First-principles data

formula; space group; system; theory; remark; result
triclinic hafnium niobium tungsten carbide Hf2NbWC3; P-1, no. 2; -; r²SCAN; -; volume 13 Å³/atom
orthorhombic barium scandium gold sulfide BaScAuS3; Cmcm, no. 63; S_{i}^{0} center, 36-atom cell; PBE0; -; "calculated widest gap near the Fermi level 2.953 eV; calculated gap between filled and empty levels 2.953 eV"
orthorhombic Hf2Zn2Ga intermetallic; Cmmm, no. 65; (110) surface plane, 8.0 Å film; r²SCAN; -; "mean distance to the nearest neighbour 2.658 Å; distance between the film's outermost nuclei 6.649 Å; shortest distance between two atoms 2.393 Å"
TiNi2Al5; P2/m; Ga substituting for Al (site 3 of 4), 1 in 20; r2SCAN+rVV10; doubtful: it includes the strain energy of another functional's geometry; substitution energy 0.2 eV
BaYBSe4; P21/m; Cl substituting for Se (site 1 of 3), 1 in 16; HSE; -; substitution energy -0.1 eV
hexagonal barium rhodium germanide BaRh6Ge4; P-6m2, no. 187; Ge_{i}^{0} center, 33-atom cell; r²SCAN; -; density of states within about 0.4 eV of the Fermi level 0.377 states/eV per atom
tetragonal magnesium cadmium mercury telluride MgCdHg2Te4; I-42m, no. 121; -; r²SCAN; -; "lattice constant a 6.557 Å; lattice constant c 13.02 Å"
Ni12Sn3Bi; P4/mmm; Zn substituting for Ni (site 3 of 5), 8.33% Zn; HSE; -; density of states within about 0.4 eV of the Fermi level 0.423 states/eV per atom
CdZn3Se2Te2; Cm; (010) surface, 10.5 Å film; HISS; -; ionization energy 6.2 eV
monoclinic aluminum niobate; C2/c, no. 15; (010) surface plane, 10.1 Å film; vdW-DF3-opt2; -; electron affinity 4.4 eV
tetragonal Be2SnGeP4; I-4, no. 82; Si_{Ge} center, 1 in 4; HSE; -; "calculated widest gap near the Fermi level 1.695 eV; calculated gap between filled and empty levels 1.695 eV"
tetragonal Cu2AlBS4; I-4, no. 82; -; DFT-LDA; -; calculated smallest direct gap 1.857 eV
rhombohedral scandium nitride Sc5N4; R-3m, no. 166; V_{Sc}^{0} center (site 1 of 3), 36-atom cell; HSE; -; density of states within about 0.4 eV of the Fermi level 0.227 states/eV per atom
monoclinic Ta2WTe3S3; Cm, no. 8; -; rev-vdW-DF2; -; formation energy -0.6 eV/atom
Pt3Pd2; -; (110) film, about 8 Å thick ({100} on the underlying cubic axes), with Ni for the outermost Pd; HISS; -; net magnetic moment 0.7 μB/atom
In5As3PSb; P1; -; r²SCAN; -; energy of mixing from In5As4Sb and In5P4Sb in the I-4 structure 1.048 meV/atom